DFT results

Task: estimate the DFT-LDA result for InGaPAs (space group P3m1) (+1.2% biaxial strain in the (0001) plane).
Answer: energy relative to the unstrained cell 3.108 meV/atom and mean in-plane stress, positive in tension 1.741 GPa

Q: What does MACE-MPA-0 (machine-learned potential) give for TaWN2 (space group Imm2) (+2.25% shear strain between [100] and [001])?
A: The energy relative to the unstrained cell is 2.250 meV/atom and the shear stress is 3.086 GPa.

Q: What does SevenNet-0+D3(BJ) (machine-learned potential) give for α-silicon nitride (+2.4% biaxial strain in the (0001) plane)?
A: The energy relative to the unstrained cell is 17.59 meV/atom and the mean in-plane stress, positive in tension is 10.89 GPa.

Q: What does PET-OMAD-S+D3(BJ) (machine-learned potential) give for WMo3S8 (space group Cm) (+2% uniaxial strain along [010], other dimensions held)?
A: The energy relative to the unstrained cell is 4.879 meV/atom and the uniaxial stress, positive in tension is 4.764 GPa.

Task: estimate the CHGNet 0.3.0 (machine-learned potential) result for Sr2CdAlBi4 (space group I-4m2) (-4.5% biaxial strain in the (001) plane, other dimensions held) (remark: doubtful: it relaxed to a cell whose proportions differ from the given one's by over 8%).
Answer: energy relative to the unstrained cell 35.44 meV/atom and mean in-plane stress, positive in tension -4.914 GPa

Task: estimate the SevenNet-l3i5 (machine-learned potential) result for KMoS2 (space group P-1) (-1% uniaxial strain along [100]) (remark: doubtful).
Answer: energy relative to the unstrained cell 0.505 meV/atom and uniaxial stress, positive in tension -0.810 GPa

Q: What does PET-OMat-S (machine-learned potential) give for a sheet of SnSb2Te4 (-0.8% biaxial strain in its plane)?
A: The energy relative to the unstrained cell is 0.833 meV/atom and the mean in-plane stress, positive in tension is -0.714 N/m.

Q: What does MACE-MPA-0 (machine-learned potential) give for Ga3NAs2 (space group P3m1) (+0.5% uniaxial strain along [0001])?
A: The energy relative to the unstrained cell is 0.180 meV/atom and the uniaxial stress, positive in tension is 0.581 GPa.

Task: estimate the MACE-MPA-0 (machine-learned potential) result for GeSiO4 (space group C2) (-3.6% biaxial strain in the (001) plane).
Answer: energy relative to the unstrained cell 9.251 meV/atom and mean in-plane stress, positive in tension -2.645 GPa

Q: What does PET-OMat-S (machine-learned potential) give for In2Ga2P3Sb (space group Amm2) (+1.5% shear strain between [001] and [010])?
A: The energy relative to the unstrained cell is 0.697 meV/atom and the shear stress is 0.592 GPa.

Task: estimate the rigid-ion Morse (force field) result for MgZnO2 (space group Cm) (+0.5% biaxial strain in the (010) plane).
Answer: energy relative to the unstrained cell 0.257 meV/atom and mean in-plane stress, positive in tension 0.697 GPa

Q: What does MACE-MPA-0 (machine-learned potential) give for TiBiFe2O6 (space group R3) (+3.38% shear strain between [11-20] and [0001]) (remark: not the ground state)?
A: The energy relative to the unstrained cell is 1.012 meV/atom and the shear stress is 0.839 GPa.

Q: What does SevenNet-l3i5 (machine-learned potential) give for BaFe2HfO6 (space group R3) (+2% biaxial strain in the (10-10) plane)?
A: The energy relative to the unstrained cell is 5.256 meV/atom and the mean in-plane stress, positive in tension is 2.906 GPa.

Q: What does EAM (force field) give for AlCu (space group P-6m2) (+2% uniaxial strain along [1-100])?
A: The energy relative to the unstrained cell is 1.863 meV/atom and the uniaxial stress, positive in tension is 2.212 GPa.

Q: What does SevenNet-l3i5 (machine-learned potential) give for TaNbW5Mo (space group R3m) (+1.6% biaxial strain in the (0001) plane)?
A: The energy relative to the unstrained cell is 8.415 meV/atom and the mean in-plane stress, positive in tension is 5.058 GPa.

Task: estimate the MACE-MPA-0+D3(BJ) (machine-learned potential) result for ordered Ga0.5Al1.5O3 (space group R-3) (-1% biaxial strain in the (0001) plane).
Answer: energy relative to the unstrained cell 3.253 meV/atom and mean in-plane stress, positive in tension -5.665 GPa